1. monoclinic OsFeAs4 in P2/m, #10: r²SCAN with the gap of HSE06, with independent particles k_film(365 nm) 1.38, refractive index n of the film at 365 nm 4.83
2. tetragonal Ta4Sr3KO12(001) in P4/mmm, #123: DFT-r2SCAN γ_surf 1.26 J/m^2
3. orthorhombic RuWTa4 in Cmmm, #65: DFT-r2SCAN bulk elastic modulus 247 GPa
4. Li3MgZrNb3W4O24 in P2: DFT-r2SCAN (remark: without LO-TO splitting) highest-frequency Γ mode without LO–TO splitting 990 cm-1